formula  space group  method  computed smallest valence-to-conduction band separation at the same k-point [eV]  computed E_g^SOC [eV]
C12H17N3O2  P-1, No. 2  HSE06 hybrid DFT  3.68  3.68